With LDA, we obtain for monoclinic Ge2Sn3SiN8 (space group C2) (remark: doubtful: the cell and its end members may not have kept one structure) an energy of mixing from GeSi2N4 and GeSn2N4 in the I-42d structure of 47.20 meV/atom. Calculations on GeSnSiN4 (space group I212121) with PBE (remark: doubtful: it includes the strain energy of another functional's geometry) yield an energy of mixing from GeSi2N4 and GeSn2N4 in the I-42d structure of 11.16 meV/atom.